Calculated properties

MgSc4Al5 in P4/mmm
functional: DFT (r2SCAN)
lattice constant a: 3.190 Å
lattice constant c: 18.79 Å
density: 2.944 g/cm³
mean distance to the nearest neighbour: 2.928 Å
shortest distance from Mg to its first shell of neighbours: 2.882 Å
longest distance from Mg to its first shell of neighbours: 3.190 Å

MgYCu4 in F-43m
functional: DFT (PBEsol)
lattice constant a: 7.127 Å
density: 6.740 g/cm³
mean distance to the nearest neighbour: 2.649 Å

zinc iodide, 2D slab
functional: DFT (r2SCAN)
theoretical smallest direct gap: 2.764 eV

W2VS5Te in P3m1
functional: HSE06+D3(BJ)
remark: doubtful: it includes the strain energy of another functional's geometry
energy of formation: -0.85 eV/atom

SrZn4Sn in F-43m
functional: DFT (r2SCAN)
density of states within about 0.2 eV of the Fermi level: 0.445 states/eV per atom

In3GaPAs3 in R3m, at 4 GPa
functional: hybrid DFT (HSE06)
theoretical band gap: 0.63 eV

Ru2CuAl in P4/mmm
functional: RPA@r2SCAN
energy of formation: -0.11 eV/atom

FeMn2PtNi4 in Pmmm
functional: r2SCAN+rVV10
remark: not the ground state
density of states within about 0.2 eV of the Fermi level: 0.426 states/eV per atom
spin polarisation near the Fermi level: -25.51 %
largest spin moment on one atom: 3.760 μB

KMnBiCl6 in P312, NM calculation
functional: LAK
remark: doubtful: it includes the strain energy of another functional's geometry
energy relative to the ferromagnetic start: 3903 meV per Mn atom

GdNiMg4Ge2 in R-3m
functional: MACE-MPA-0 (machine-learned potential)
bulk modulus: 53 GPa

TaAu5 in P4/mmm, -0.75% axial strain in the [100] direction
functional: OFR2
volume: 17.1 Å³/atom

BaMgAg2Al in I-4m2
functional: DFT (PBEsol)
lowest optical phonon at the zone centre (negative if imaginary): 79.14 cm⁻¹

barium orthosilicate in P2_1/m
functional: DFT (r2SCAN)
theoretical smallest direct gap: 5.261 eV

NbMoRuIr in F-43m
functional: PET-OMat-S (machine-learned potential)
volume: 15.6 Å³/atom

LaPt2Sn2 in P4/nmm
functional: MS-B86bl
remark: doubtful: it includes the strain energy of another functional's geometry
energy of formation: -0.97 eV/atom

ZrTi2Pt2NiGe3 in Imm2
functional: hybrid DFT (HSE06)
theoretical band gap: 1.15 eV